First-principles data

formula, space group, system, method, remark, result
CdMgSe₄Zn₂, P4̄2m, -, PET-MAD-S 1.6+D3(BJ) (machine-learned potential), -, bulk modulus 56 GPa
CdHg2S2Se, R3m, -, Stillinger-Weber (force field), -, bulk modulus 62 GPa
Cl₄I₂Rb₂Se, I4/m, -, GGA-PBEsol, -, volume 32 Å³ per atom
Ti₂WZr, P4/mmm, -, EAM (force field), -, shear modulus (Hill average) 57.67 GPa; Young's modulus (Hill average) 154.0 GPa; elastic constant C11 195.0 GPa; elastic constant C12 140.3 GPa; elastic constant C13 138.1 GPa; elastic constant C33 181.9 GPa
Ag₄BaSe₆Sr₃, Cm, -, r2SCAN+D3(BJ)-ATM, -, hole mass (harmonic mean over directions) 0.449 m_e
NbSi₆TaTi, P2, -, PET-MAD-S 1.6 (machine-learned potential), -, volume 14 Å³ per atom
S₂SeY₂, Immm, +6.75% shear strain between [010] and [100], GW (G₀W₀@PBEsol), -, theoretical band gap 2.8 eV
CdO₂Sr, R3̄m, -, GGA-PBEsol, without LO-TO splitting, highest zone-center phonon frequency 429 cm⁻¹
N₂Ti₃W, Imm2, -, DFT-LDA, "doubtful: the average over energy may be far from the value at the Fermi level itself, and can even change the other way", density of states within about 0.2 eV of the Fermi level 0.679 states/eV per atom
ZrTi2GeO8, Cmmm, -, revTPSS, -, theoretical smallest direct gap 2.095 eV
C₂NZr₃, P3̄m1, -, HSE, -, density of states within about 0.2 eV of the Fermi level 0.139 states/eV per atom; shear modulus (Hill average) 189.5 GPa; Young's modulus (Hill average) 453.3 GPa; elastic constant C11 501.8 GPa; elastic constant C12 124.0 GPa; elastic constant C13 123.8 GPa
Ag2Ga2S3Se, C2, -, PET-OMAD-S (machine-learned potential), -, lowest optical phonon at the zone centre (negative if imaginary) 26.51 cm⁻¹
Al₃As₃InP, Pmm2, -1% uniaxial strain along [010], r²SCAN, -, volume 23 Å³ per atom
Ni₃Y₂Zn, R3̄m, -, HISS, -, theoretical band gap 0.0 eV
AlPd₉Sn₂, P3̄m1, -, GGA-PBEsol, -, formation energy -0.6 eV per atom
Al₆AuBa₂Cu, R3̄m, -, GGA-PBEsol, -, theoretical band gap 0.0 eV